DFT results

Calculations on a Si_3≡Si• centre near the interface of SiO2 on Si0.75Ge0.25(001) strained to Si (0.8 Å into the Si0.75Ge0.25 from interface 2, total charge 0, reaction: Si• + H2O → Si-OH + H) with r²SCAN (remark: one path at one site in one model; the bonds that change differ from those named; the released atom ends up bonded, not free; not checked against measurements) yield an apparent reaction barrier measured from the isolated neutral dangling bond and gaseous H2O of 0.78 eV and an energy change from the isolated neutral dangling bond and gaseous H2O to the final state of -0.17 eV.
Calculations on an As dangling bond (backed by two Ga) near the interface of Al2O3 on As-terminated GaAs(001) (0.7 Å into the GaAs from interface 1, the upper As-terminated (001) face of GaAs against Al2O3, total charge 0, reaction: among the atoms of As• + H2O, a step that breaks O-H and forms As-H and Al-O) with RPBE (remark: one path at one site in one model; a more direct path may be much lower; not checked against measurements) yield an apparent reaction barrier measured from the isolated neutral dangling bond and gaseous H2O of 0.54 eV.
Calculations on a Si dangling bond (backed by three Si) near the interface of HfO2 on Si(001) (0.7 Å into the Si from interface 2, the lower (001) face of Si against HfO2, total charge 0, reaction: Si• + H2O → Si-OH + H) with HSE06 (remark: one path at one site in one model; the released atom ends up bonded, not free; an end point may not be fully relaxed; more than one step, with one saddle converged; not checked against measurements) yield an apparent reaction barrier measured from the isolated neutral dangling bond and gaseous H2O of -0.25 eV.